Q: What does PBEsol give for Mo₂PdSi₃ [No. 38] (at the lattice parameters of Mo₂GeSi₃)?
A: The mean density of states in a window of roughly ±0.2 eV centred on E_F is 0.781 states/eV per atom.

Task: estimate the PBEsol result for TaAgAl [No. 74].
Answer: mean density of states in a window of roughly ±0.2 eV centred on E_F 0.499 states/eV per atom

Task: estimate the PBEsol result for BSi₂Sb [No. 122] (at the lattice parameters of BSi₂As).
Answer: mean density of states in a window of roughly ±0.2 eV centred on E_F 0.100 states/eV per atom

Q: What does r2SCAN give for LaRhAs [No. 194]?
A: The mean density of states in a window of roughly ±0.2 eV centred on E_F is 0.937 states/eV per atom.

Task: estimate the PBEsol result for PdNi2Al [P4/mmm] (at 2.5 GPa).
Answer: mean density of states in a window of roughly ±0.2 eV centred on E_F 0.883 states/eV per atom, mean Fermi speed 2.625 10⁵ m/s, degree of spin polarisation around E_F -36.93 % and maximum site-projected spin moment 0.300 μB

Task: estimate the PBEsol result for RuNi₂Ge₄ [No. 166].
Answer: mean density of states in a window of roughly ±0.2 eV centred on E_F 0.497 states/eV per atom, arithmetic mean of the Voigt and Reuss shear moduli 53.79 GPa, aggregate Young's modulus Y (VRH) 143.9 GPa, second-order elastic constant C11 191.5 GPa, second-order elastic constant C12 135.6 GPa and second-order elastic constant C13 102.6 GPa

Task: estimate the revTPSS result for Pb₂Ge₃ [No. 12].
Answer: mean density of states in a window of roughly ±0.2 eV centred on E_F 0.165 states/eV per atom

Q: What does SCAN give for CaGeN [P4/nmm] (+3% uniaxial strain along [001], other dimensions held)?
A: The mean density of states in a window of roughly ±0.2 eV centred on E_F is 0.167 states/eV per atom.

Task: estimate the HSE06 result for MoIr [No. 123] (at the lattice parameters of VIr).
Answer: mean density of states in a window of roughly ±0.2 eV centred on E_F 0.324 states/eV per atom and mean Fermi speed 10.23 10⁵ m/s

Q: What does PBEsol give for Cu₂Ag [No. 227] (remark: doubtful: the average over energy may be far from the value at the Fermi level itself, and can even change the other way)?
A: The mean density of states in a window of roughly ±0.2 eV centred on E_F is 0.325 states/eV per atom.

Q: What does AM05 give for Nb5Pd [Cmmm]?
A: The mean density of states in a window of roughly ±0.2 eV centred on E_F is 0.862 states/eV per atom.

Q: What does PBEsol give for Ru₅PdSi₄ [No. 123]?
A: The mean density of states in a window of roughly ±0.2 eV centred on E_F is 0.669 states/eV per atom, the arithmetic mean of the Voigt and Reuss shear moduli is 113.9 GPa, the aggregate Young's modulus Y (VRH) is 298.9 GPa, the second-order elastic constant C11 is 463.1 GPa, the second-order elastic constant C12 is 170.3 GPa and the second-order elastic constant C13 is 172.1 GPa.

Q: What does rVV10 give for HfW₂C₂ [No. 166]?
A: The mean density of states in a window of roughly ±0.2 eV centred on E_F is 0.438 states/eV per atom.

Q: What does r2SCAN give for In₄HgSeTe₂ [No. 10] (at a pressure of 4 GPa)?
A: The mean density of states in a window of roughly ±0.2 eV centred on E_F is 0.344 states/eV per atom.

Task: estimate the vdW-DF-cx result for IrCuZn₄ [No. 123].
Answer: mean density of states in a window of roughly ±0.2 eV centred on E_F 0.316 states/eV per atom

Task: estimate the HISS+SOC result for Ir₂RhAl₃ [No. 65].
Answer: mean density of states in a window of roughly ±0.2 eV centred on E_F 0.121 states/eV per atom

Q: What does LDA give for SnSi₂ [No. 12] (at the lattice parameters of GeSi₂)?
A: The mean density of states in a window of roughly ±0.2 eV centred on E_F is 0.038 states/eV per atom.

Q: What does HSE06 give for Sn [Pm-3n]?
A: The mean density of states in a window of roughly ±0.2 eV centred on E_F is 0.496 states/eV per atom.

Q: What does PBEsol give for LaScGa2 [P4/mmm] (-1% uniaxial strain along [001])?
A: The mean density of states in a window of roughly ±0.2 eV centred on E_F is 0.597 states/eV per atom, the mean Fermi speed is 3.731 10⁵ m/s, the strain energy E_s is 0.627 meV atom⁻¹ and the σ (uniaxial, tension positive) is -0.872 GPa.

Task: estimate the r2SCAN result for La₃ScO [No. 221].
Answer: mean density of states in a window of roughly ±0.2 eV centred on E_F 0.909 states/eV per atom, Drude ħω_p (rms average over x, y and z) 4.250 eV and direction-averaged ρλ 13.13 10⁻¹⁶ Ω m²

Task: estimate the r2SCAN+SOC result for Ta₄Ge₃Sn [No. 6].
Answer: mean density of states in a window of roughly ±0.2 eV centred on E_F 0.513 states/eV per atom

Task: estimate the HSE06 result for Hf3MoN4 [Pmm2].
Answer: mean density of states in a window of roughly ±0.2 eV centred on E_F 0.276 states/eV per atom

Q: What does r2SCAN give for SrNiZnGe2 [I4mm]?
A: The mean density of states in a window of roughly ±0.2 eV centred on E_F is 0.429 states/eV per atom, the Drude ħω_p (rms average over x, y and z) is 5.081 eV, the ab-plane unscreened plasma frequency is 5.405 eV, the Drude plasma energy ħω_p along the c axis is 4.361 eV, the direction-averaged ρλ is 13.07 10⁻¹⁶ Ω m² and the bulk resistivity × MFP, basal plane is 11.42 10⁻¹⁶ Ω m².

Task: estimate the HSE03+SOC result for ScPdCdZn [No. 216].
Answer: mean density of states in a window of roughly ±0.2 eV centred on E_F 0.498 states/eV per atom and mean Fermi speed 6.323 10⁵ m/s

Q: What does optB88-vdW give for BaAu₂ [No. 191] (at the lattice parameters of BaCu₂)?
A: The mean density of states in a window of roughly ±0.2 eV centred on E_F is 0.435 states/eV per atom and the mean Fermi speed is 5.727 10⁵ m/s.

Q: What does r2SCAN+SOC give for Sr2Ag3In [Cm] (at 2 GPa)?
A: The mean density of states in a window of roughly ±0.2 eV centred on E_F is 0.559 states/eV per atom.

Task: estimate the PBEsol result for Sc2InS [R3m].
Answer: mean density of states in a window of roughly ±0.2 eV centred on E_F 0.541 states/eV per atom, arithmetic mean of the Voigt and Reuss shear moduli 47.18 GPa, aggregate Young's modulus Y (VRH) 118.5 GPa, second-order elastic constant C11 133.7 GPa, second-order elastic constant C12 44.26 GPa and second-order elastic constant C13 56.44 GPa

Task: estimate the optB88-vdW result for VPd₃Se₄ [No. 215].
Answer: mean density of states in a window of roughly ±0.2 eV centred on E_F 1.154 states/eV per atom, second-order elastic constant C11 34.89 GPa, second-order elastic constant C12 19.07 GPa and second-order elastic constant C44 -8.04 GPa

Q: What does TASK give for Ag₂AuAsSe₄ [No. 82]?
A: The mean density of states in a window of roughly ±0.2 eV centred on E_F is 0.048 states/eV per atom.

Q: What does r2SCAN give for Rh₃Pt [No. 139]?
A: The mean density of states in a window of roughly ±0.2 eV centred on E_F is 1.430 states/eV per atom, the mean Fermi speed is 4.386 10⁵ m/s, the Drude ħω_p (rms average over x, y and z) is 8.911 eV, the ab-plane unscreened plasma frequency is 9.077 eV, the Drude plasma energy ħω_p along the c axis is 8.568 eV and the direction-averaged ρλ is 3.664 10⁻¹⁶ Ω m².

Task: estimate the mBEEF result for TaHfMoS₆ [No. 156].
Answer: mean density of states in a window of roughly ±0.2 eV centred on E_F 0.336 states/eV per atom

Q: What does PBEsol give for InGa₃NAs₃ [No. 6] (+2% (010) biaxial strain)?
A: The mean density of states in a window of roughly ±0.2 eV centred on E_F is 0.082 states/eV per atom, the strain energy E_s is 8.169 meV atom⁻¹ and the mean in-plane stress (negative in compression) is 3.098 GPa.